First-principles data

| formula | system | functional | remark | reaction Gibbs energy ΔrG at 25 °C [kJ/mol] | electronic energy difference ΔEel (products minus reactants) [kJ/mol] |
|---|---|---|---|---|---|
| the aqueous reaction H2O + SiH2(SiH3)2 → SiH2(OH)(SiH3) + SiH4 | undissociated molecules at 1 mol/L in pure water, no explicit solvent | ωB97M-V/SMD//B3LYP-D4 | checked against only a few measurements | -72.9 | -57.0 |